Calculated properties

When one Ar atom in amorphous phase of GeS2 (closest guest–host pair Ar···S at 3.12 Å, in one cell's bottleneck, bounded by a ring of 9 Ge plus 9 S and centred 2.43 Å from the nearest atom of the glass without the guest) is calculated with PBE0-D3(BJ) on r2SCAN+rVV10 geometries (remark: not checked against measurements; a learned potential made the glass; the top is approximate, as no saddle converged), the energy barrier for permeation from the gas phase to the highest saddle point on the most favourable path through the glass is 0.31 eV and the diffusion barrier (highest point on the lowest-barrier path through the glass, relative to the lowest-energy site) is 0.55 eV.
When one N2 molecule in amorphous phase of ZrO2 (at the migration bottleneck of one glass model, centred 1.51 Å from the nearest atom before gas insertion, tightest contact 2.03 Å from guest N to host O) is calculated with rev-vdW-DF2 on r2SCAN+rVV10 geometries (remark: not checked against measurements; a learned potential made the glass; for the intact gas, which may also react with the glass; one of the path's saddles is unconfirmed, so the barrier may be too low; a lower path may be missing), the energy barrier for permeation from the gas phase to the highest saddle point on the most favourable path through the glass is 4.91 eV and the diffusion barrier (highest point on the lowest-barrier path through the glass, relative to the lowest-energy site) is 3.21 eV.